Calculated properties

HSE06 gives Ga4AsPSb2 in I-4 (+0.5% uniaxial strain along [100]) (remark: without LO-TO splitting) a highest zone-center phonon of 344 cm⁻¹.
LDA predicts that As4SeS3Br4 in Cm has an electron effective mass of 0.24 electron masses.
SOGGA gives VRuPtAu in Pmmm (+1.5% biaxial strain in the (100) plane) a magnetic moment of 0.11 μB per atom.
PBEsol predicts that CuAg in Pmmn has a formation energy of 0.13 eV per atom.
HSE06 gives Ba2TaNO3 in #63 (remark: doubtful: two programs disagree under PBEsol) a lowest optical phonon at the zone centre (negative if imaginary) of -72.75 cm⁻¹.
HSE06 predicts that KLiMgSe2 in #119 has a volume of 25.2 Å³ per atom.
TM predicts that HfNbW2C4 in #65 (on the lattice of HfNbTi2C4) has a density of states within about 0.2 eV of the Fermi level of 0.342 states/eV per atom.
PET-MAD-S 1.6+D3(BJ) (machine-learned potential) gives cadmium selenide in #154 a formation energy of -0.67 eV per atom. When CdSe (P63mc) is measured, the formation enthalpy is -136.1 kJ/mol (298 K).